Formula  Symmetry  Functional  Result
monoclinic Cr$_2$MnTl$_3$S$_6$  #12  r2SCAN meta-GGA  field gradient Vzz (Mn) 0.98 ×10²¹ V/m²; field gradient's asymmetry (Mn) 0.39; quadrupole coupling size (Mn) 7.83 MHz; highest NQR line (Mn) 2.28 MHz; field gradient Vzz (Cr) 0.86 ×10²¹ V/m²; field gradient's asymmetry (Cr) 0.04
cubic ordered W$_{0.5}$Mo$_{0.5}$Mn$_2$  #216  r2SCAN meta-GGA  field gradient Vzz (W) 4.35 ×10²¹ V/m²; field gradient's asymmetry (W) 0.11; field gradient Vzz (Mo) 3.19 ×10²¹ V/m²; field gradient's asymmetry (Mo) 0.04; quadrupole coupling size (Mo) 1.70 MHz; highest NQR line (Mo) 0.508 MHz